DFT results

## trinickel silicide [Pm-3m, no. 221], Re diffusing by the vacancy mechanism, on Ni's site, paired with a vacancy of Ni
optB86b-vdW on r2SCAN geometries results
remark: not checked against measurements
solute–vacancy binding energy (positive = attractive): 0.18 eV

## amorphous In-Zn oxide (In:Zn = 5:1), O atom (bonded to 3 In; 2.82 Å from the defect) at an O vacancy (charge +2; the missing O was bonded to 4 In; nearest metals In at 2.4 Å, In at 2.4 Å, In at 2.5 Å, In at 2.6 Å and Zn at 3.7 Å)
HSE06 on r2SCAN geometries results
remark: such values missed their lab check; a learned potential made the glass
¹⁷O NMR quadrupolar coupling parameter C_Q: 4.57 MHz